Calculated properties

We ran DFT-r2SCAN on MnPd₄Pt (P2/m) and found that its energy of formation is -0.27 eV per atom. We ran DFT-r2SCAN on Hf₆RuAs₂ (P6̄2m) and found that its energy of formation is -0.73 eV per atom. When Ca₅Au₂Sb₅ (C2/m) is calculated with r²SCAN+rVV10, the energy of formation is -0.95 eV per atom. When HfAlSi (Cmcm) is calculated with DFT-r2SCAN, the energy of formation is -0.49 eV per atom. When C-type AlP3O9 (Cc) is calculated with DFT-r2SCAN, the energy of formation is -2.55 eV per atom. We ran DFT-r2SCAN on Hf₅Si₃N (P6₃/mcm) and found that its energy of formation is -1.10 eV per atom. We ran r²SCAN+rVV10 on C₅H₉N₉O₂S (P1̄) and found that its energy of formation is -0.03 eV per atom. When Ca₂Ni₃RhSi₄ (P4̄m2) is calculated with DFT-r2SCAN, the energy of formation is -0.73 eV per atom. We ran DFT-r2SCAN on Ca₃CdN (Pm3̄m) and found that its energy of formation is -0.69 eV per atom. When ScHf₅N₄ (C2/m) is calculated with DFT-r2SCAN, the energy of formation is -1.59 eV per atom. When YHfRh₂ (P4/mmm) is calculated with DFT-r2SCAN, the energy of formation is -0.91 eV per atom. We ran DFT-r2SCAN on Rh₅Al₂Si (Pbam) and found that its energy of formation is -0.88 eV per atom.